Task: estimate the BLYP result for V_{Au} (q = 0) in AgAu2Sn (space group P4/mmm) (32-atom cell).
Answer: density of states within about 0.4 eV of the Fermi level 0.317 states/eV per atom